DFT results

Calculations on luzonite-type In₀.₂₅Ga₀.₇₅As with r²SCAN+rVV10 yield an rms atomic displacement of indium per Cartesian direction at 298 K of 0.099 angstrom, an rms atomic displacement of gallium per Cartesian direction at 298 K of 0.096 angstrom and an rms atomic displacement of arsenic per Cartesian direction at 298 K of 0.089 angstrom.